AuSn3Se2 (No. 139), (110)-oriented surface by r2SCAN+rVV10 => work function 4.17 eV
Mg2CdSeS2 (No. 36), hydrogen at an interstitial site by the study of a defect in DD-RSH-CAM (with r2SCAN+rVV10's lattice and size correction) => defect's donor level by DD-RSH-CAM, below the conduction-band bottom 1.33 eV, defect's acceptor level by DD-RSH-CAM, above the valence-band top 2.95 eV, defect's deepest level by DD-RSH-CAM, from the nearer band edge 1.33 eV, formation energy of interstitial H⁺ at the valence-band top, from H2 gas, by DD-RSH-CAM -0.67 eV
Gd2W2O9 (No. 14) by r²SCAN (remark: the magnetic order is undecided) => magnetic moment 0.00 μB per atom
Pr3P2Se (No. 164) by r²SCAN => volume 26.9 Å³ per atom
Ho3ScO6 (No. 148), (21-34)-oriented surface by r²SCAN => surface energy 1.42 J/m²
BaTeS3 (No. 62), aluminum-for-tellurium substitution by r2SCAN+rVV10, against HSE06's band edges => defect's donor level, below the conduction-band bottom 1.83 eV, defect's acceptor level, above the valence-band top 0.85 eV, defect's deepest level, from the nearer band edge 0.85 eV
Cu2ZnSnS4 (No. 121) by HSE06 with spin-orbit coupling => excess of the least direct gap over the band gap by HSE06 with spin-orbit coupling 0.00 eV, narrowing of HSE06's band gap by spin-orbit coupling 0.01 eV
Ag3Ge5P6 (No. 217), (110)-oriented surface by r²SCAN (remark: perhaps lowered by a distortion) => surface energy 1.00 J/m²
BaCaS2 (No. 123) by r²SCAN => shear modulus 31 GPa, Young's modulus 77 GPa
Ir3Se8 (R-3) by RPBE => adsorption energy of OH by RPBE 0.34 eV, adsorption energy of OOH by RPBE 3.57 eV
ZrGe2 (No. 63) by r2SCAN+rVV10 => magnetic moment 0.00 μB per atom
In5P3S3 (Cm) by HSE => theoretical band gap 1.81 eV
Cu2MgSnTe4 (I-4), (121) surface by r²SCAN => surface energy 0.40 J/m²
CaYAlO4 (No. 107) by r²SCAN => electronic permittivity by r2SCAN 3.82
YZr2N3 (No. 71), (103)-oriented surface by r²SCAN (remark: on (103), next to N and Zr) => barrier to splitting gaseous H2 in r2SCAN 0.429 eV, barrier to splitting adsorbed H2 in r2SCAN 0.53 eV, transition-state energy for splitting H2 in r2SCAN 0.43 eV, energy of H2's fragments side by side in r2SCAN 0.08 eV
Al2GeSe (No. 122), neutral selenium vacancy by r2SCAN+rVV10 => energy of a vacancy of the most electronegative element 4.27 eV, change of the net moment by a vacancy 0.00 μB
LiVMoO6 (Cm), (010) surface by r²SCAN => surface energy 0.54 J/m²
Sr3Ni2Ga3 (No. 63) by r²SCAN => magnetic moment 0.00 μB per atom
TbFeSi2 (No. 11), (100)-oriented surface, alternative termination by r²SCAN => work function 3.05 eV
AgIn5O8 (No. 216), (100)-oriented surface by r2SCAN+rVV10 => work function 4.69 eV
HfZr3C2 (No. 164), (10-12)-oriented surface by r²SCAN => surface energy 1.76 J/m²
RhSn7W8O32 (No. 5) by r²SCAN => density 7.37 g/cm³, energy above competing phases 100 meV/atom, cohesive energy 5.76 eV/atom
BaWO4-II by HSE => theoretical band gap 5.16 eV
Mg2Pt (No. 140), (110)-oriented surface by r²SCAN => adsorption energy of whole N2 in r2SCAN -0.08 eV